Q: What does r2SCAN meta-GGA give for Na₂CaSiO₄ (P2₁3)?
A: The magnetic moment is 0.0 μB/atom.

Task: estimate the r2SCAN meta-GGA result for Y₂Pt₃ (Immm).
Answer: magnetic moment 0.0 μB/atom

Q: What does r²SCAN+rVV10 give for Sb2SiS3F4 (P31m)?
A: The magnetic moment is 0.0 μB/atom.

Q: What does r2SCAN meta-GGA give for Ti₂CuBe₃ (R3̄m)?
A: The magnetic moment is 0.4 μB/atom.
As measured, TiBe1.5Cu0.5 (alloy, Fd-3m) has a saturation moment per atom of 0.08 μB (from spontaneous magnetization).

Q: What does r2SCAN meta-GGA give for Li₄Cd₃ZnP₄ (I4̄2m)?
A: The magnetic moment is 0.0 μB/atom.

Q: What does r2SCAN meta-GGA give for Zn₃P₂F₂ (P3̄m1)?
A: The magnetic moment is 0.0 μB/atom.

Q: What does r2SCAN meta-GGA give for NbS (R3̄m)?
A: The magnetic moment is 0.0 μB/atom.

Task: estimate the r2SCAN meta-GGA result for Pt₂NiGe (P4/mmm).
Answer: magnetic moment 0.0 μB/atom

Task: estimate the r²SCAN+rVV10 result for BaHfAlP3 (Cmcm).
Answer: magnetic moment 0.0 μB/atom

Q: What does r²SCAN+rVV10 give for HgAlS2 (Amm2)?
A: The magnetic moment is 0.0 μB/atom.

Q: What does HSE06 hybrid DFT give for LiCuIn₂S₄ (I4̄)?
A: The magnetic moment is 0.0 μB/atom.

Task: estimate the r²SCAN+rVV10 result for KAcS₂ (Fd3̄m).
Answer: magnetic moment 0.0 μB/atom

Q: What does DFT (PBEsol) give for Ta₃CAs₂ (P6₃/mmc)?
A: The magnetic moment is 0.0 μB/atom.

Q: What does r²SCAN+rVV10 give for KSeCN (R3m)?
A: The magnetic moment is 0.0 μB/atom.

Q: What does r2SCAN meta-GGA give for Sr₂CdZn₃O₆ (P1)?
A: The magnetic moment is 0.0 μB/atom.

Q: What does r²SCAN+rVV10 give for NiNb₂S₅ (Cmcm)?
A: The magnetic moment is 0.0 μB/atom.

Task: estimate the r²SCAN+rVV10 result for Ba₂HgO₃ (Immm).
Answer: magnetic moment 0.0 μB/atom

Q: What does r²SCAN+rVV10 give for AcBrCl₂ (Cmcm)?
A: The magnetic moment is 0.0 μB/atom.

Q: What does r2SCAN meta-GGA give for YF₃ (P6₃/m)?
A: The magnetic moment is 0.0 μB/atom.

Task: estimate the r2SCAN meta-GGA result for ErBO3 (R-3c) (remark: 4f moments left out).
Answer: magnetic moment 0.0 μB/atom

Q: What does DFT (PBEsol) give for Mg₃Ir₂H₇ (C2/m)?
A: The magnetic moment is 0.0 μB/atom.

Q: What does DFT-LDA give for Nb3AsTeI5 (Pm)?
A: The magnetic moment is 0.0 μB/atom.

Q: What does DFT (PBEsol) give for Sc₄PbCBi (I4mm)?
A: The magnetic moment is 0.0 μB/atom.

Q: What does r2SCAN meta-GGA give for LuHfPb (P4/nmm)?
A: The magnetic moment is 0.0 μB/atom.